Calculated properties

Task: estimate the LAK on r2SCAN geometries result for an O atom (bonded to 3 In and 1 Ga; 3.23 Å from the defect) at an O vacancy (charge 0; the missing O was bonded to 2 Ga and 1 Zn; nearest metals Zn at 1.5 Å, Ga at 1.5 Å, Ga at 2.6 Å, In at 3.3 Å and In at 3.8 Å) in low-density amorphous InGaZnO₄ (5.24 g/cm³) (remark: such values missed their lab check; a learned potential made the glass; includes a lasting rearrangement of the glass).
Answer: C_Q(¹⁷O) 1.82 MHz